Calculated properties

ordered BeGe0.5Si0.5P2 in I-4, No. 82, S dopant on a P site (S_P), site fraction 1/16 | HSE06 hybrid DFT | theoretical widest band gap in the vicinity of the Fermi level 1.328 eV | theoretical energy gap between occupied and unoccupied states 0.000 eV
BaSi2-type strontium digermanide, La dopant on a Sr site (La_Sr) (9-fold site), site fraction 1/8 | HSE06 hybrid DFT | theoretical widest band gap in the vicinity of the Fermi level 0.288 eV | theoretical energy gap between occupied and unoccupied states 0.000 eV
Sn2Zr3Se8 in C2/m | r2SCAN meta-GGA | theoretical widest band gap in the vicinity of the Fermi level 0.761 eV | theoretical energy gap between occupied and unoccupied states 0.761 eV
pyrochlore calcium pyrotantalate | HSE06 hybrid DFT | theoretical widest band gap in the vicinity of the Fermi level 3.786 eV | theoretical energy gap between occupied and unoccupied states 3.786 eV